Calculated properties

When R-niobia (applied [010]–[001] shear of +3.6%) is calculated with GGA-PBEsol, the minimum optical phonon frequency ω_min at the Γ point (imaginary modes negative) is 118.7 cm⁻¹, the mean clamped-ion dielectric constant is 5.250 and the isotropically averaged refractive index n(λ → ∞) is 2.291. Experimentally, unstrained Nb2O5 (B, C2/c) has a refractive index of 2.64 (at 632.8 nm).

When alpha-diplatinum silicide is calculated with HSEsol, the minimum optical phonon frequency ω_min at the Γ point (imaginary modes negative) is 145.3 cm⁻¹.